Computed values

With DFT-r2SCAN, we obtain for the (321) surface of YBi3O6 (Ia-3) (remark: perhaps lowered by a distortion) a γ_surf of 0.49 J/m^2.